Computed values

bare (0001)-oriented cobalt surface, surface Co atom (bonded to 9 Co, and to C and O of the adsorbate; level with the adsorbate-free surface's top heavy atom; one of 3 alike) beside intact adsorbed Mo(CO)6, coverage 1.19 per nm² / r2SCAN+rVV10 (remark: at best metastable, as a reacted form is lower) / shortest bond length Co-Co 2.41 Å / longest bond length Co-Co 2.53 Å / bond length Co-C (to the adsorbate) 2.08 Å / bond length Co-O (to the adsorbate) 2.09 Å